Calculated properties

According to r²SCAN, Ba3ZrNb4O15 (P4bm) has an electron DOS mass mde of 3.1 m_0, an effective DOS Nc (T = 300 K) of 1.4e+20 per cm³, an energy distance from the lowest conduction band to the next of 0.00 eV, an effective hole mass of 0.69 m_0, a hole DOS effective mass of 4.3 m_0 and an effective valence band density of states (300 K) of 2.2e+20 per cm³.

At the r²SCAN+U+rVV10 level, MoTl₃Cl₇ (Cm) shows an electron DOS mass mde of 6.4 m_0, an effective DOS Nc (T = 300 K) of 4.1e+20 per cm³, an energy offset of the next same-spin conduction band of 1.37 eV, an effective hole mass of 1.8 m_0, a hole DOS effective mass of 2.0 m_0 and an effective valence band density of states (300 K) of 7e+19 per cm³.

At the r²SCAN+rVV10 level, K₂SeBr₆ (Fm3̄m) shows an electron DOS mass mde of 0.86 m_0, an effective DOS Nc (T = 300 K) of 2e+19 per cm³, an energy distance from the lowest conduction band to the next of 1.36 eV, an effective hole mass of 1.4 m_0, a hole DOS effective mass of 6.0 m_0 and an effective valence band density of states (300 K) of 3.7e+20 per cm³.

According to r²SCAN+rVV10, FrICl2 (R-3m) has an electron DOS mass mde of 2.4 m_0, an effective DOS Nc (T = 300 K) of 9.3e+19 per cm³, an energy distance from the lowest conduction band to the next of 3.25 eV, an effective hole mass of 1.7 m_0, a hole DOS effective mass of 4.2 m_0 and an effective valence band density of states (300 K) of 2.2e+20 per cm³.

According to r²SCAN, CaGe₂S₄ (Pnma) has an electron DOS mass mde of 1.3 m_0, an effective DOS Nc (T = 300 K) of 3.7e+19 per cm³, an energy distance from the lowest conduction band to the next of 0.12 eV, an effective hole mass of 1.2 m_0, a hole DOS effective mass of 1.3 m_0 and an effective valence band density of states (300 K) of 3.8e+19 per cm³.

According to r²SCAN, CaZrTi2O7 (C2) has an electron DOS mass mde of 7.3 m_0, an effective DOS Nc (T = 300 K) of 4.9e+20 per cm³, an energy distance from the lowest conduction band to the next of 0.05 eV, an effective hole mass of 2.9 m_0, a hole DOS effective mass of 3.5 m_0 and an effective valence band density of states (300 K) of 1.7e+20 per cm³.

According to r²SCAN, WHoO₄Cl (C2/m) has an electron DOS mass mde of 1.4 m_0, an effective DOS Nc (T = 300 K) of 4.1e+19 per cm³, an energy distance from the lowest conduction band to the next of 0.44 eV, an effective hole mass of 1.7 m_0, a hole DOS effective mass of 9.5 m_0 and an effective valence band density of states (300 K) of 7.4e+20 per cm³.

According to r²SCAN+rVV10, K2Pu3Cl8 (C2/m) has an electron DOS mass mde of 4.0 m_0, an effective DOS Nc (T = 300 K) of 2e+20 per cm³, an energy offset of the next same-spin conduction band of 0.07 eV, an energy separation to the opposite-spin conduction band minimum of 0.88 eV, an effective hole mass of 3.5 m_0 and a hole DOS effective mass of 3.3 m_0.

According to r²SCAN, NbIrSr₂O₆ (P2₁/m) has an electron DOS mass mde of 1.7 m_0, an effective DOS Nc (T = 300 K) of 5.6e+19 per cm³, an energy distance from the lowest conduction band to the next of 0.07 eV, an effective hole mass of 2.0 m_0, a hole DOS effective mass of 9.1 m_0 and an effective valence band density of states (300 K) of 6.9e+20 per cm³.

According to r²SCAN, Rb2CmF6 (P-62m) has an electron DOS mass mde of 18 m_0, an effective DOS Nc (T = 300 K) of 1.9e+21 per cm³, an energy separation to the opposite-spin conduction band minimum of 3.04 eV, an effective hole mass of 19 m_0, a hole DOS effective mass of 12 m_0 and an effective valence band density of states (300 K) of 1.1e+21 per cm³.

At the r²SCAN level, MgB₁₂C₂ (C2/c) shows an electron DOS mass mde of 0.45 m_0, an effective DOS Nc (T = 300 K) of 7.6e+18 per cm³, an energy distance from the lowest conduction band to the next of 0.37 eV, an effective hole mass of 0.66 m_0, a hole DOS effective mass of 2.0 m_0 and an effective valence band density of states (300 K) of 7e+19 per cm³.

According to r²SCAN+U, Rb4CeAc3O8 (R-3m) has an electron DOS mass mde of 0.42 m_0, an effective DOS Nc (T = 300 K) of 6.9e+18 per cm³, an energy offset of the next same-spin conduction band of 0.06 eV, an energy separation to the opposite-spin conduction band minimum of 0.01 eV, a hole DOS effective mass of 15 m_0 and an effective valence band density of states (300 K) of 1.5e+21 per cm³.

According to r²SCAN, AgLi₅Cl₆ (C2/m) has an electron DOS mass mde of 0.59 m_0, an effective DOS Nc (T = 300 K) of 1.1e+19 per cm³, an energy distance from the lowest conduction band to the next of 1.47 eV, an effective hole mass of 1.7 m_0, a hole DOS effective mass of 2.3 m_0 and an effective valence band density of states (300 K) of 9e+19 per cm³.

According to r²SCAN+rVV10, BiEr₂K₃Te₆ (C2/m) has an electron DOS mass mde of 1.7 m_0, an effective DOS Nc (T = 300 K) of 5.3e+19 per cm³, an energy distance from the lowest conduction band to the next of 0.08 eV, an effective hole mass of 1.8 m_0, a hole DOS effective mass of 3.6 m_0 and an effective valence band density of states (300 K) of 1.7e+20 per cm³.

At the r²SCAN level, TaY₆O₁₂ (R3̄) shows an electron DOS mass mde of 6.0 m_0, an effective DOS Nc (T = 300 K) of 3.6e+20 per cm³, an energy offset of the next same-spin conduction band of 4.06 eV, an effective hole mass of 7.3 m_0, a hole DOS effective mass of 8.8 m_0 and an effective valence band density of states (300 K) of 6.5e+20 per cm³.

According to r²SCAN+rVV10, C₈H₁₄N₄O₄ (P1̄) has an electron DOS mass mde of 5.2 m_0, an effective DOS Nc (T = 300 K) of 2.9e+20 per cm³, an energy distance from the lowest conduction band to the next of 0.25 eV, an effective hole mass of 29 m_0, a hole DOS effective mass of 15 m_0 and an effective valence band density of states (300 K) of 1.4e+21 per cm³.

According to r²SCAN+rVV10, Cu₂AgFrSe₂ (C2/m) has an electron DOS mass mde of 1.3 m_0, an effective DOS Nc (T = 300 K) of 3.5e+19 per cm³, an energy distance from the lowest conduction band to the next of 0.09 eV, an effective hole mass of 0.72 m_0, a hole DOS effective mass of 0.92 m_0 and an effective valence band density of states (300 K) of 2.2e+19 per cm³.

According to r²SCAN, Cs2EuF5 (C2/m) has an electron DOS mass mde of 15 m_0, an effective DOS Nc (T = 300 K) of 1.4e+21 per cm³, an energy offset of the next same-spin conduction band of 0.00 eV, an energy separation to the opposite-spin conduction band minimum of 3.72 eV, a hole DOS effective mass of 21 m_0 and an effective valence band density of states (300 K) of 2.4e+21 per cm³.

At the r²SCAN+rVV10 level, C₈H₉BrN₂O (P2₁) shows an electron DOS mass mde of 2.9 m_0, an effective DOS Nc (T = 300 K) of 1.2e+20 per cm³, an energy distance from the lowest conduction band to the next of 0.20 eV, an effective hole mass of 3.7 m_0, a hole DOS effective mass of 8.5 m_0 and an effective valence band density of states (300 K) of 6.2e+20 per cm³.

According to r²SCAN+rVV10, Li₂SeI₆ (R3̄) has an electron DOS mass mde of 4.3 m_0, an effective DOS Nc (T = 300 K) of 2.2e+20 per cm³, an energy distance from the lowest conduction band to the next of 0.00 eV, an effective hole mass of 1.4 m_0, a hole DOS effective mass of 5.2 m_0 and an effective valence band density of states (300 K) of 3e+20 per cm³.

According to r²SCAN, NpAcTmO₆ (P3̄1c) has an electron DOS mass mde of 20 m_0, an effective DOS Nc (T = 300 K) of 2.2e+21 per cm³, an energy offset of the next same-spin conduction band of 0.00 eV, an energy separation to the opposite-spin conduction band minimum of 0.08 eV, a hole DOS effective mass of 21 m_0 and an effective valence band density of states (300 K) of 2.3e+21 per cm³.

According to r²SCAN, SnSc₂Se₄ (Cmcm) has an electron DOS mass mde of 0.75 m_0, an effective DOS Nc (T = 300 K) of 1.6e+19 per cm³, an energy distance from the lowest conduction band to the next of 0.00 eV, an effective hole mass of 0.53 m_0, a hole DOS effective mass of 0.62 m_0 and an effective valence band density of states (300 K) of 1.2e+19 per cm³.

According to r²SCAN, CaHf(PO4)2 (P-3m1) has an electron DOS mass mde of 0.71 m_0, an effective DOS Nc (T = 300 K) of 1.5e+19 per cm³, an energy distance from the lowest conduction band to the next of 0.88 eV, an effective hole mass of 8.6 m_0, a hole DOS effective mass of 8.3 m_0 and an effective valence band density of states (300 K) of 6e+20 per cm³.

According to r²SCAN+U, UCs₂Br₂F₄ (Immm) has an electron DOS mass mde of 27 m_0, an effective DOS Nc (T = 300 K) of 3.6e+21 per cm³, an energy offset of the next same-spin conduction band of 0.19 eV, an energy separation to the opposite-spin conduction band minimum of 0.51 eV, a hole DOS effective mass of 19 m_0 and an effective valence band density of states (300 K) of 2.1e+21 per cm³.